1. S-substituted (11-21) grain boundary of Ru (small-volume site): r2SCAN (our DFT code, relaxing) average segregation energy per defect -0.487 eV, volume expansion per unit boundary area 0.764 Å, specific resistance AR 0.8008 fΩ m²
2. O_ads on Ag(111) covered with one monolayer of Ti: PET-MAD (a learned potential) adsorption energy of oxygen at a coverage of 1/4 ML -7.02 eV, differential Ead of O (θ from 1/4 to 1/2 ML) -6.95 eV, oxygen adsorption energy for the coverage step from 1/2 to 1 ML -6.14 eV, perpendicular O vibrational frequency at 1/4 ML 454 cm-1
3. boron dopant replacing germanium at site 3 of atomic plane 4 (coordinated by 1 Ge and 3 Si) at the interface between Si0.5Ge0.5 and amorphous Ti0.50(Si,Ge)0.50, sample 2: r2SCAN (our DFT code, unrelaxed) segregation energy relative to the bulk -0.451 eV, electron injection barrier shift 0.643 eV
4. 2× supercell of the Cu Σ13(134) GB with a single loose-site vacancy: PET-MAD (a learned potential) average segregation energy per defect -0.0162 eV, grain boundary energy per unit area 1.20 J/m^2, volume expansion per unit boundary area 0.429 Å
5. Mo Σ3(111) grain boundary with C at interstitial site 3 (2-fold supercell): DFT-r2SCAN average segregation energy per defect -1.04 eV, grain boundary energy per unit area 1.58 J/m^2, volume expansion per unit boundary area 0.464 Å, specific resistance AR 0.8845 fΩ m²
6. O* on strained Ac(111) (ε = -4.8%): PET-MAD (a learned potential) adsorption energy of oxygen at a coverage of 1/4 ML -6.27 eV, differential Ead of O (θ from 1/4 to 1/2 ML) -6.23 eV, oxygen adsorption energy for the coverage step from 1/2 to 1 ML -6.21 eV, perpendicular O vibrational frequency at 1/4 ML 308 cm-1
7. Cu Σ19(331) GB with S substituting for Cu at the open site in the 2× supercell: PET-MAD (a learned potential) average segregation energy per defect -0.523 eV, volume expansion per unit boundary area 0.775 Å
8. hafnium (0001) surface with adsorbed O atoms: r2SCAN (our DFT code) adsorption energy of oxygen at a coverage of 1/4 ML -6.39 eV, differential Ead of O (θ from 1/4 to 1/2 ML) -6.25 eV, oxygen adsorption energy for the coverage step from 1/2 to 1 ML -5.64 eV, adsorption-induced work-function shift ΔΦ at θ = 1/4 ML -0.18 eV, perpendicular O vibrational frequency at 1/4 ML 446 cm-1
9. B substituting for Si in atomic layer 2 of the interface between amorphous Ti0.50Si0.50 and Si (site 1, coordinated by 2 Ti and 4 Si, sample 9): a tunnelling model on r2SCAN (VASP, relaxed) log10 of the specific contact resistivity in Ω·cm² -8.64
10. O* on the Os monolayer of Os/Au/Pt(111) with +8.3% applied strain: PET-MAD (a learned potential) adsorption energy of oxygen at a coverage of 1/4 ML -5.82 eV, differential Ead of O (θ from 1/4 to 1/2 ML) -4.18 eV, oxygen adsorption energy for the coverage step from 1/2 to 1 ML -2.88 eV, perpendicular O vibrational frequency at 1/4 ML 351 cm-1
11. O* on the Zn monolayer of Zn/Ir/Ru(0001) with +6% applied strain: PET-MAD (a learned potential) adsorption energy of oxygen at a coverage of 1/4 ML -3.76 eV, differential Ead of O (θ from 1/4 to 1/2 ML) -3.30 eV, oxygen adsorption energy for the coverage step from 1/2 to 1 ML -1.36 eV, perpendicular O vibrational frequency at 1/4 ML 413 cm-1
12. Σ3(111) grain boundary in Cu with O in hole 1 and O for its roomy atom and its tight atom taken out, in a 6-fold cell: PET-MAD (a learned potential) average segregation energy per defect -0.292 eV, grain boundary energy per unit area 0.18 J/m^2, volume expansion per unit boundary area 0.713 Å
13. Si hopping along Si⁰-Si²⁺-O at a Si(110)/SiO2 interface, model D (entry 25: Si-Si 2.35 Å, Si-O-Si 134°) at -0.1% strain: DFT-HSE06 formation energy (reference: atom in c-Si) 2.59 eV, ΔE of the hop 0.975 eV, E_mig 1.25 eV
14. In-on-Si defect in atomic layer 3 (site 4, next to 4 Si atoms) of the Si/amorphous Ti0.50Si0.50 junction, sample 3: HSE06 + SOC segregation energy relative to the bulk -1.31 eV, electron injection barrier shift 0.448 eV
15. zirconium (0001) surface with adsorbed O atoms: PET-MAD (a learned potential) adsorption energy of oxygen at a coverage of 1/4 ML -7.13 eV, differential Ead of O (θ from 1/4 to 1/2 ML) -6.78 eV, oxygen adsorption energy for the coverage step from 1/2 to 1 ML -6.63 eV, perpendicular O vibrational frequency at 1/4 ML 453 cm-1
16. B hopping along Ge(for Si²⁺)-O-C(for Si³⁺) at a Si(001)/SiO2 interface, model B (across 19: Si-O-Si 148°) at -1.2% strain: PET-MAD (a learned potential) formation energy (reference: atom in c-Si) 1.70 eV, ΔE of the hop -0.923 eV